crystal  case  theory  remark  result
reaction Rh(EtCp)(cod)* → Rh(cyclo[CH2CH2CHCHCH2CHCHCH])(EtCp)* + H* on Rh(211)  cod: 1,5-cyclooctadiene  rev-vdW-DF2  this method missed its lab check; an adsorbate's ring lies on the surface, and has nearly left its metal  activation barrier relative to the adsorbed reactant 0.49 eV
Ir(CH2CHCH2)3* dissociation to Ir(CH2CHCH2)2(CH2CCH2)* + H* on CH3C/Ir(111) with 5.0 CH3C species/nm²  simulation cell of 1.61 nm² in the surface plane  rev-vdW-DF2  this method missed its lab check on clean surfaces' barriers; the barrier may be too low, as DFT didn't follow the whole path  activation barrier relative to the adsorbed reactant 0.40 eV; reverse Ea relative to isolated adsorbed products 2.36 eV
reaction MoCp(CO)2(NO)* → MoCp(CO)2* + NO* on Mo(110) precovered with 11.4 O per nm²  simulation cell of 1.75 nm² in the surface plane  rev-vdW-DF2  this method missed its lab check on clean surfaces' barriers; the layer rearranges into a higher form than its reference, and a lower one may exist; the layer has a lower arrangement that the search missed  activation barrier relative to the adsorbed reactant 0.90 eV